Calculated properties

* CsRb4ICl4 (space group Imm2): PBEsol average electron effective mass 0.39 m₀